DFT results

HfTiAl2 in P4/mmm, tetragonal, neutral hydrogen at an interstitial site, simulation box of 32 atoms / r²SCAN+SOC / density of states within about 0.4 eV of the Fermi level: 0.687 states/eV per atom
(100) Ag2GeO3 surface in Cmc2_1, orthorhombic, 14.5 Å slab / MS-PBEl / ionization potential: 5.5 eV